Task: estimate the LAK on r²SCAN geometries result for an O atom (bonded to 2 Ga and 1 Zn; 2.77 Å from the defect) at an O vacancy holding one H (charge +1; as H on metal; the missing O was bonded to 3 In and 1 Zn; nearest metals Zn at 2.0 Å, In at 2.0 Å, In at 2.7 Å, In at 3.1 Å and Ga at 3.3 Å) in InGaZnO4 (amorphous, quench rate = 3 K/ps) (remark: such values missed their lab check; a learned potential made the glass).
Answer: electric quadrupole coupling constant C_Q of the O-17 nucleus 2.52 MHz